Calculations on Na$_2$MgIrO$_4$ in P2/m with r²SCAN yield a calculated VBM–CBM gap of 0.00 eV.
With r²SCAN, we obtain for ZrIr$_4$Zn$_2$Ge in P4/mmm a mean imaginary part of the interband dielectric function from 800 to 2500 nm of 37.
Calculations on C$_4$H$_{14}$N$_2$O$_{16}$Se$_6$Zn$_2$ in P$\bar{1}$ with r2SCAN+rVV10 yield a Zn NQCC (absolute value) of 5.55 MHz and a frequency of the uppermost Zn NQR line of 1.59 MHz.
With r²SCAN, we obtain for Li$_2$InAlF$_6$ in Imm2 a n(F 2p) per atom summed over filled states of 5.7 and a normalized first moment of the occupied F 2p projected density of states about the VBM of -3.97 eV.
Calculations on MgPd9Sn2 in P4/mmm with r²SCAN yield an ε′(633 nm) of -7.8 and an imaginary part of the dielectric function at 633 nm of 30.
Calculations on Sr2CuO2Se in P4/mmm with r²SCAN yield a convex hull distance ΔE$_{hull}$ of 24 meV/atom, a cohesive energy of the solid of 4.70 eV per atom and a mass per unit volume of 5.46 g/cm3.
Calculations on Cm4Zr3TiO14 in R-3m with r²SCAN yield a V$_{zz}$(Zr) of 12.5 ×10²¹ V/m², an asymmetry parameter η of the Zr EFG tensor of 0.00, a Zr NQCC (absolute value) of 53.2 MHz, a frequency of the uppermost Zr NQR line of 16.0 MHz, a V$_{zz}$(Ti) of 4.19 ×10²¹ V/m² and an asymmetry parameter η of the Ti EFG tensor of 0.00.
With r2SCAN+rVV10, we obtain for LuBiCl$_6$ in C2 a convex hull distance ΔE$_{hull}$ of 13 meV/atom, a cohesive energy of the solid of 3.79 eV per atom, a mass per unit volume of 4.18 g/cm3 and a formation energy per atom including spin-orbit coupling of -1.855 eV per atom.